compound, system, theory, remark, result
reaction Rh(Me-amd)(CO)2* + O* → Rh(Me-amd)(CO)* + CO2* on Rh(111) precovered with 10.2 O per nm², "1.57 nm² cell, Me-amd: N,N'-dimethylacetamidinate", harmonic transition-state theory on r2SCAN+rVV10//rev-vdW-DF2, "the same calculation in rev-vdW-DF2 missed its lab check on clean surfaces' barriers; the barrier may be too high, as the path starts above the reactants' lowest state; the barrier may be too low, as DFT didn't follow the whole path; a lower path may have been missed; DFT didn't follow the whole path; the slab's lower magnetic state isn't used; may be too fast, as any rise to the separated fragments isn't counted", "log10 of the forward rate constant in s⁻¹ (200 °C, per site at unit coverages) -3.8; log10 of the forward rate constant in s⁻¹ (300 °C, per site at unit coverages) -0.8; log10 of the forward rate constant in s⁻¹ (400 °C, per site at unit coverages) 1.2"
Cp2MoH2_ads → CpMoH2_ads + Cp_ads on Mo(110) precovered with 11.4 nm⁻² of O, surface cell area 1.75 nm², harmonic transition-state theory on r2SCAN+rVV10//rev-vdW-DF2, "the same calculation in rev-vdW-DF2 missed its lab check on clean surfaces' barriers; an adsorbate's ring lies on the surface, and has nearly left its metal; the layer has a lower arrangement that the search missed; the barrier may be far too high, as the path may not begin at the reactant's lowest pose; the saddle has no imaginary mode on a rigid slab; the layer rearranges into a higher form than its reference, and a lower one may exist; may be too fast, as any rise to the separated fragments isn't counted", log10 of the forward rate constant in s⁻¹ (200 °C) 3.5; log10 of the forward rate constant in s⁻¹ (300 °C) 5.0; log10 of the forward rate constant in s⁻¹ (400 °C) 6.1